At the PBEsol on r²SCAN geometries level, Ta dissolved in divanadium nitride (V2N) [P-31m, no. 162] (chemical-potential range limited by precipitation of the pure elements or by vacancies forming spontaneously, without other compounds as competing phases) (remark: the same calculation in r2SCAN missed its lab check) shows an equilibrium activation energy of diffusion by V vacancies, from its most stable site (V-rich) of 5.67 eV and an equilibrium activation energy of diffusion by V vacancies, from its most stable site (N-rich) of 3.98 eV.